Computed values

## P diffusion within the Σ5 symmetric tilt grain boundary with (310) boundary plane and [001] tilt axis in fcc Ir
DFT (r2SCAN) results
remark: this method missed its lab check
segregation energy, E_seg, with respect to the most stable bulk site in Ir (negative for attraction): -2.36 eV